DFT results

According to DD-PBE0 on HSE06 geometries, a complex of a gallium atom occupying a silicon lattice site and a vanadium atom occupying a silicon lattice site in 4H-silicon carbide in P63mc, no. 186 (4H polytype, charge -1, spin 1/2, on the hexagonal site of Si and the quasi-cubic site of Si, about Cs symmetry, nucleus: C with 3 Si at 1.86 to 1.88 Å and 1 V at 1.98 Å, 1.98 Å from the atom with the most spin) has a ¹³C isotropic hyperfine parameter a_iso of -16.6 MHz, a b(¹³C) (where A∥ = a + 2b) of -0.91 MHz and a net spin within the atom's Voronoi cell of -0.007 electrons.
At the r2SCAN on HSE06 geometries level, indium on a lattice site (In_C) in cubic diamond (carbon) (charge 0, spin 1/2, about C3v symmetry, nucleus: C with 4 C at 1.52 to 1.55 Å, 5.41 Å from the atom with the most spin, mean of 3 alike) (remark: in a test radical the isotropic part was over 25% off the all-electron value) shows a ¹³C isotropic hyperfine parameter a_iso of 5.79 MHz and a b(¹³C) (where A∥ = a + 2b) of 1.37 MHz.